Calculated properties

Calculations on triclinic ordered Li0.5Na0.5PbBr0.5Cl2.5 (space group P1, triclinic) with HSE yield an average distance between Br and its 4 nearest neighbours of 2.957 angstrom.
With HSE, we obtain for triclinic Br3Cl3KNa2Y (space group P1, triclinic) an average distance between Br and its 4 nearest neighbours of 3.015 angstrom.
Calculations on triclinic BrCl5KNa2Y (space group P1, triclinic) with HSE yield an average distance between Br and its 4 nearest neighbours of 3.028 angstrom.